Crystal; System; Theory; Remark; Result
Ge(001) surface with a 2×1 surface unit cell and H termination; reaction H* + H* → H2(g) (recombinative desorption) at neighbouring atoms of two dimers in one row (Ge-H and Sn-H), 2.56 nm² cell; r2SCAN+rVV10; not checked against measurements; "reaction energy to the separated products 1.22 eV; reaction energy to the adsorbed products, before desorption 1.15 eV; E_des (product) 0.07 eV"
reaction Cu(dmap)* + H* → Cu* + Hdmap* on Al/Cu-terminated η2-CuAl(001) (axes b < c < a); Hdmap: 1-dimethylamino-2-propanol, dmap: 1-dimethylamino-2-propoxide; rev-vdW-DF2; this method puts whole depositions too far uphill; energy change of the surface reaction, each species adsorbed on its own 1.10 eV
clean hexagonal La₂O₃(0001); "etch step *La + *OH + HBr(g) → *La-Br + H2O(g) (HBr turning OH into H2O; once the site has reacted with 1 HBr), 1.20 nm² cell"; r2SCAN+rVV10; "not checked against measurements; other bonds change too"; ΔE_rxn (separated reactants → separated products, best site found) -0.69 eV
Mo(CO)₆* dissociating to Mo(CO)₅* + CO* on Mo/Si-terminated tetragonal MoSi₂ (110); -; optB88-vdW//rev-vdW-DF2; "this method puts whole depositions too far uphill; a pose with a barely broken bond is lower"; energy change of the surface reaction, each species adsorbed on its own -2.34 eV
H-elimination step cyclo[C(CHO)CHCHCHCH]* → cyclo[C(CO)CHCHCHCH]* + H* on an Ir(100) slab; -; RPBE//rev-vdW-DF2; not checked against measurements; energy change of the surface reaction, each species adsorbed on its own -0.36 eV
the reaction SiH4* → SiH3* + H* on Si-terminated CoSi2(111) precovered with 1.8 PF3 per nm²; 1.12 nm² cell; RPBE//rev-vdW-DF2; not checked against measurements; energy change of the surface reaction, each species adsorbed on its own -0.68 eV
CH₃OH* dissociating to CH₃* + OH* on Mo(110) carrying 2.3 preadsorbed (Cp) per square nanometre; 1.75 nm² cell; optB88-vdW//rev-vdW-DF2; not checked against measurements; energy change of the surface reaction, each species adsorbed on its own -1.87 eV
surface reaction Al(CH₃CH(CH₂)CH₃)2F(ads) → Al(CH₃CH(CH₂)CH₃)2(ads) + F(ads) on NiAl(100) with Al termination; -; rev-vdW-DF2; this method puts whole depositions too far uphill; energy change of the surface reaction, each species adsorbed on its own 0.03 eV
otherwise unpassivated InN(101̄0) surface; "reaction CH3* → CH2* + H* (decomposition of an adsorbed fragment; the group's H moves to a surface N atom that is three or more bonds from its site, and its C atom bonds to a surface In atom that is two bonds from its site) at two bonded surface atoms (In-CH3 and N-H), 1.61 nm² cell"; rev-vdW-DF2//r2SCAN+rVV10; not checked against measurements; "reaction energy (ΔE_rxn) 0.16 eV; ΔE to the best-site product found -0.98 eV"
bare α-quartz SiO2(0001), closed by siloxane bridges; reaction GaMe3 → GaMe2* + Me* (dissociative adsorption), 1.44 nm² cell; HSE06-D3(BJ)//r2SCAN+rVV10; "not checked against measurements; another bond may react more easily; may be largely strain"; reaction energy relative to the separated reactants 2.24 eV
otherwise unpassivated GaSb(110) surface; reaction H* + H* → H2(g) (recombinative desorption) at two bonded surface atoms (Ga-H and Sb-H), 1.58 nm² cell; r2SCAN+rVV10; not checked against measurements; "reaction energy to the separated products -0.02 eV; reaction energy to the adsorbed products, before desorption -0.09 eV; E_des (product) 0.07 eV"
Ti-terminated TiN(111) surface, free of adsorbates; etch step NF3(g) → 3 F (each on 3 Ti) + N (on 3 Ti) (NF3 breaking its N-F bond), 0.93 nm² cell; RPBE//r2SCAN+rVV10; "not checked against measurements; its electronic state is in doubt; r2SCAN+rVV10's magnetism here may be an artefact"; reaction energy from the separated reactants to the product -14.74 eV
GeS₂ in the amorphous state; reaction S-S + NH3 → S-NH2 + H-S of one molecule with one S-S bond, mean over 3 typical bonds; r2SCAN+rVV10; "this method missed its lab check on reaction energies; a learned potential made the glass; many such bonds gave no path; at some sites it includes a lasting rearrangement of the glass"; energy of reaction from the separated gas molecule and glass, negative when energetically favored 0.37 eV
CH₃CH₂I* → CH₃CHI* + H* on Ru(0001) precovered with 9.8 CO/nm²; 1.02 nm² cell; optB88-vdW//rev-vdW-DF2; "not checked against measurements; an adsorbed state may be short-lived"; energy change of the surface reaction, each species adsorbed on its own 0.86 eV
CHCHCCHCCH + O → CHCCHCCHC + OH reaction with all species adsorbed on Rh(100); -; rev-vdW-DF2; not checked against measurements; energy change of the surface reaction, each species adsorbed on its own 0.00 eV
(OH + H)/Si(100)-(2×1) at one pair per dimer with all OH along the same edge of the row; "reaction O-H* + O-SiH(NMe2)2* → (O)2SiH(NMe2)* + HNMe2 (later ligand exchange; following O-H* + SiH(NMe2)3 → O-SiH(NMe2)2* + HNMe2; the grafted Si is bonded to one O of the surface), 1.18 nm² cell"; HSE06-D3(BJ)//r2SCAN+rVV10; "not checked against measurements; may be largely strain"; "reaction energy to the separated products 0.37 eV; reaction energy to the adsorbed products, before desorption 0.03 eV; energy cost of releasing the product molecule from the surface into the gas phase 0.33 eV"